compound; symmetry; functional; magnetic polarization J [T]
Rb₄La₃PuSe₈; R3̄m, No. 166; r2SCAN+rVV10; 0.11